Cu2Te2Se (space group C2/m), constrained to the Ag2Te2Se lattice by DFT-r2SCAN => mean NN distance 2.777 Å, ⟨d_NN⟩ (Cu site, 6-fold coordination) 2.817 Å